DFT results

With r²SCAN, we obtain for a neutral In vacancy (site 3 of 3) in Sc2RhIn8 [P4/mmm] (33-atom cell) a DOS within ~0.4 eV of EF of 0.377 states/eV per atom. With GGA-PBEsol, we obtain for a neutral Zr vacancy in ScZrSi [P4/nmm] (24-atom cell) a DOS within ~0.4 eV of EF of 0.920 states/eV per atom. With HSE, we obtain for Sb(Sn) in Ba₂Ga₃Sn [Pmm2] (1 in 4) a DOS within ~0.4 eV of EF of 0.371 states/eV per atom. With GGA-PBEsol, we obtain for a (100) slab of Ge₂Si [Cmc2₁] (11.8 Å film, hydrogen-capped) an excess energy per unit surface area vs. the bulk and free H₂ molecules of 0.281 J m-2. Calculations on Cl(S) in FeRh₂S₄ [I4₁/amd] (1 in 16) with WC (remark: doubtful: the run may have ended in a false, metastable or unconverged electronic or spin state) yield a spin polarization near the Fermi level of -7.00 % and a total spin moment ms of the cell of 2.413 Bohr magnetons. With HSE06+D3, we obtain for a two-dimensional crystal of Nb₂Mo₂O₁₁ [R3̄m] (2 layers) a me* of 0.55 m0. In experiments on CrB2 (P6/mmm), the work function is 3.36 eV. Calculations on the (10-11) surface of AlB2-type CrB2 [P6/mmm] (9.6 Å film) with GGA-PBEsol yield a work function φ of 5.18 eV. With TASK, we obtain for a (100) slab of RbNaS [P4/nmm] (7.0 Å film) (remark: doubtful: the result may have an error that comes from the set-up or the analysis) a computed direct band gap of 3.377 eV. With SevenNet-l3i5 (machine-learned potential), we obtain for Rh(Ti) in Ti₃Al [P6₃/mmc] (1 in 18) a ΔE_sub of -1.13 eV. With r2SCAN+rVV10, we obtain for Vac(N) (q = 0) (site 3 of 4) in ZnAl₄GeN₆ [Cm] (36-atom cell) a total spin moment ms of the cell of 1 Bohr magnetons and a maximum local spin moment of 0.099 Bohr magnetons. With HSE, we obtain for Ba₂Ag₄Bi₃Sb [P4̄m2] a DOS within ~0.4 eV of EF of 0.323 states/eV per atom. With HSE, we obtain for the (11-20) surface of In5NP3As [R3m] (4.1 Å film) a computed direct band gap of 2.435 eV. With DFT-LDA, we obtain for Mn(Cu) in BeCu₂SiTe₄ [I4̄2m] (1 in 8) (remark: doubtful: the moment doesn't fit the electron count, so bands are partly filled on this k-mesh) a total spin moment ms of the cell of 4.48 Bohr magnetons and a maximum local spin moment of 3.898 Bohr magnetons. Calculations on the (10-10) surface of Nb4V2Mo3 [P-3m1] (7.8 Å film) with HSE yield a work function φ of 3.79 eV. With r2SCAN+rVV10, we obtain for a (100) slab of Ag₂Al [C2/m] (19.8 Å film) a DOS within ~0.2 eV of EF of 0.266 states/eV per atom. Calculations on CdGa2SnO6 [C2/c] with HSE yield an E_form of -1.66 eV per atom. Calculations on Ti(Ir) (q = 0) in ScTiIrNi [F4̄3m] (32-atom cell, from the pure elements) with r²SCAN yield a defect formation energy of 2.53 eV. Calculations on a (010) slab of RhNbO₄ [P2/c] (11.4 Å film) with BEEF-vdW (remark: doubtful: it includes the strain energy of another functional's geometry) yield a surface energy γ of 1.33 J m-2. With r²SCAN, we obtain for Ir(Mg) in post-perovskite MgSiO₃ (1 in 6) a total spin moment ms of the cell of 1 Bohr magnetons and a maximum local spin moment of 0.589 Bohr magnetons. With PBEsol+D3(BJ), we obtain for S substituting for Sb (7-fold site) in Ba5Sb4 [P21/c] (1 in 16) (remark: doubtful) a total spin moment ms of the cell of 0.000 Bohr magnetons. Calculations on a neutral In interstitial in NiIn2SnO6 [R3] (40-atom cell) with BEEF-vdW (remark: doubtful: the moment doesn't fit the electron count, so bands are partly filled on this k-mesh) yield a total spin moment ms of the cell of 5.195 Bohr magnetons and a maximum local spin moment of 1.488 Bohr magnetons. Calculations on ordered Cd₀.₅Zn₀.₅Se₀.₇₅Te₀.₂₅ [Pm] with r2SCANh yield a computed largest energy gap near the Fermi level of 1.418 eV and a computed occupied-unoccupied gap of 1.418 eV. With WC, we obtain for ordered KIn₀.₅Ga₀.₅S₂ [Pc] (remark: doubtful: it includes the strain energy of another functional's geometry) a mixing enthalpy with respect to Pna21 KInS₂ and Pna21 KGaS₂ of 1.938 meV atom⁻¹. With GGA-PBEsol, we obtain for Lu(La) in La₃MnAlS₇ [P6₃] (1 in 6) (remark: not the ground state) a total spin moment ms of the cell of 10 Bohr magnetons and a maximum local spin moment of 4.152 Bohr magnetons. With r²SCAN, we obtain for a (001) slab of TiAl [I4₁/amd] (10.9 Å film) a work function φ of 4.17 eV. With GGA-PBEsol, we obtain for Ir4Co [I4/m] (remark: without LO-TO splitting) an ω_max(Γ) of 213 cm-1. Calculations on P substituting for Se (site 2 of 3) in Mg2Pb5S4Se3 [Cm] (1 in 9) with DFT-LDA (remark: doubtful: it includes the strain energy of another functional's geometry) yield a ΔE_sub of 2.14 eV. Calculations on Ta(Zr) in ZrPd₂Cu [Pmmn] (1 in 8) with GGA-PBEsol yield a DOS within ~0.4 eV of EF of 0.426 states/eV per atom. With GGA-PBEsol, we obtain for CaAu₂AgAl₂ [P3̄m1] an elastic stiffness coefficient c33 of 61.73 GPa, an elastic stiffness coefficient c44 of 34.68 GPa, a Voigt-Reuss-Hill Poisson ratio ν_VRH of 0.293, a polycrystalline longitudinal sound velocity of 3.730 km/s, a shear sound speed (polycrystalline) of 2.018 km/s and a Debye characteristic temperature from elastic data of 251.0 K. With GFN1-xTB (tight binding), we obtain for ordered Mo₀.₅W₀.₅Se₃ [Amm2] a DOS within ~0.4 eV of EF of 0.394 states/eV per atom, a max. Γ phonon freq. (computed cell) of 395.0 cm-1 and a mixing enthalpy with respect to Cmcm MoSe₃ and Cmcm WSe₃ of -5.547 meV atom⁻¹. With HSE, we obtain for ordered Ga₀.₆Al₀.₄P₀.₄Sb₀.₆ [R3m] (remark: doubtful: it includes the strain energy of another functional's geometry) an E_form of -0.32 eV per atom. Calculations on the (010) surface of ZrTiSiGe [Pm] (16.6 Å film) with GGA-PBEsol yield a DOS within ~0.2 eV of EF of 0.492 states/eV per atom.